DFT results

Q: What does DFT (PBEsol) give for Li2CaSiO4 (space group I-42m, #121)?
A: The enthalpy of formation is -2.75 eV/atom.

Task: estimate the DFT (r2SCAN) result for FeAsP (space group Pmn21, #31).
Answer: enthalpy of formation -0.27 eV/atom

Task: estimate the DFT (r2SCAN) result for VCl2F (space group Fddd).
Answer: enthalpy of formation -2.15 eV/atom

Task: estimate the r²SCAN+U result for Sr2NiIrO6 (space group I4/m).
Answer: enthalpy of formation -2.01 eV/atom